Simulation summary

crystal, symmetry, case, functional, remark, result
rhombohedral Re3S4TaTe4, R3m, "point defect Sb_S (next to 3 Re), sublattice concentration 1/16", MACE-MPA-0 (machine-learned potential), -, ΔE_sub 1.65 eV
Sr2CaInN, P4/mmm, "Zr substituting for Sr, 1 in 16", DFT-HSE06, doubtful: it includes the strain energy of another functional's geometry, ΔE_sub -1.85 eV
BaPtZn3, I4mm, "(100) surface, 6.6 Å film", DFT (LDA), doubtful: it includes the strain energy of another functional's geometry, specific surface energy 1.23 J/m^2
orthorhombic Ba2F6Pb, Immm, -, r²SCAN+rVV10, -, theoretical smallest direct gap 5.662 eV
triclinic CuLiMgSSiTe3, P1, -, DFT-HSE06, -, theoretical band gap 2.05 eV
orthorhombic AsCo4Sb3, Pmm2, "neutral point defect As_i, 32-atom simulation cell, with respect to the elemental phases", rVV10, doubtful: it includes the strain energy of another functional's geometry, formation enthalpy 4.31 eV
trigonal CNNb2, P3m1, "point defect W_Nb (site 3 of 4), W doping level: 25%", DFT-r2SCAN, -, DOS within ~0.4 eV of E_F 0.379 states/eV per atom
hexagonal BCa3O3P, P63/mmc, "point defect Ge_B, sublattice concentration 1/6", DFT-r2SCAN, -, cell parameter a 5.105 Å; unit cell dimension c 11.82 Å; mean dopant–neighbour distance over the 3 closest atoms 1.778 Å; ΔV/V (per-atom volumes) 1.698 %
trigonal AlIn3N3P, P3m1, "point defect C_N (next to 1 Al), sublattice concentration 1/12", DFT (LDA), doubtful: it includes the strain energy of another functional's geometry, ΔE_sub 2.92 eV
tetragonal Cd3Se4Sn, I-42m, -, r²SCAN+D3(BJ), doubtful, conduction-band effective mass 0.82 m_0
tetragonal Hf8OsRu3Ti4, I4/mmm, -, DFT-r2SCAN, -, volumetric mass density 11.98 g/cm^3; avg. NN distance r_NN 2.834 Å; cell parameter a 6.433 Å; unit cell dimension c 14.15 Å; average bond length from Ru to its 8 closest atoms 2.787 Å; average bond length from Os to its 8 closest atoms 2.789 Å
TiRhCu2, I4/mmm, "Hf substituting for Ti, 1 in 9", DFT-PBEsol, -, ΔE_sub -0.23 eV
hexagonal SnTa2V3, P63/mmc, "neutral point defect Ta_Sn, 36-atom simulation cell, with respect to the elemental phases", r²SCAN+SOC, doubtful: it includes the strain energy of another functional's geometry, formation enthalpy -0.45 eV
orthorhombic Al2BaMg5, Immm, "point defect Sr_Ba, Sr doping level: 25%", DFT-r2SCAN, -, cell parameter a 4.577 Å; cell length b 8.325 Å; unit cell dimension c 10.92 Å; mean dopant–neighbour distance over the 4 closest atoms 3.506 Å; ΔV/V (per-atom volumes) -0.931 %
monoclinic Ba2Br3ClH2, Pm, -, DFT-r2SCAN, -, atomic volume 28.1 Å³/atom
orthorhombic tantalum dioxyfluoride, Ima2, "point defect Mo_Ta, sublattice concentration 1/8", DFT-PBEsol, -, ΔE_sub 3.60 eV
monoclinic Ge2S3Sb4Te5, Cm, -, DFT-HSE06, -, theoretical energy separation between the highest filled and lowest empty states 0.082 eV
orthorhombic Ag4Au2Cu, Immm, -, DFT-r2SCAN, doubtful: the cell and its end members may not have kept one structure, mixing energy relative to Ag6Cu and Au6Cu in the Immm structure -36.44 meV per atom
Ba5Nb4O15, P-3m1, -, r²SCAN+rVV10, doubtful: it includes the strain energy of another functional's geometry, E_f -3.22 eV/atom
ScAg3P2O8, C2/m, -, DFT-r2SCAN, -, E_f -2.09 eV/atom
Al8C3N4, R-3m, "Mn substituting for Al (next to 1 C and 3 N), 1 in 24", DFT-PBEsol, doubtful, total spin magnetic moment of the cell 3.184 Bohr magnetons
monoclinic PtSSe3Zr, Pm, "2D form, 3L", sX-LDA, doubtful, conduction band minimum below the vacuum level 5.16 eV
Cu3Sn, -, "film, in (111) orientation,, approximately 9 Å thick", DFT-PBEsol, -, cell parameter a 5.390 Å; avg. NN distance r_NN 2.600 Å; thickness t measured between outermost atomic centres 7.168 Å
cubic Hf6NZr2(111) surface, Fm-3m, 10.3 Å thin film, r²SCAN+SOC, -, DOS within ~0.2 eV of E_F 1.244 states/eV per atom